DFT results

Crystal; Space group; Method; Width of the clear window above the lowest plasmon [eV]; Width of the hyperbolic range of photon energy [eV]; Chroma C*; Lightness L*; Redness a*; Yellowness b*
ZnSb3O8; #71; DFT-r2SCAN; 2.53; 0.07; 10; 26; 1; -10
K3Mo4O12; #229; DFT-r2SCAN; 1.05; 0.00; 51; 29; 44; -26
MnTi2O4; Fd-3m; DFT-r2SCAN; 0.48; 0.00; 5; 45; -4; 2
Ca2YC6; Immm; DFT-r2SCAN; 1.23; 0.03; 49; 27; 49; -3
NiAlSi; #129; DFT-r2SCAN; 0.00; 0.00; 23; 61; 6; -22
AlTiN2; P4/nmm; r2SCAN+rVV10; 0.00; 1.80; 30; 64; 24; 18
Sr3Sc4O8; #166; DFT-r2SCAN; 3.22; 0.00; 58; 31; 54; 20
Ac4SbS3; #12; DFT-r2SCAN; 0.00; 0.00; 16; 42; 10; -12
YB2C2; P4/mbm; DFT-r2SCAN; 0.00; 0.13; 18; 57; 16; 8
LiCu2InS4; I-4; r2SCAN+rVV10; 0.00; 0.00; 13; 33; 6; -12
Na2Ga11O17; #166; DFT-r2SCAN; 4.21; 0.00; 12; 21; -3; -12
Na2W2O5N; #123; DFT-r2SCAN; 0.89; 0.22; 30; 35; 15; -26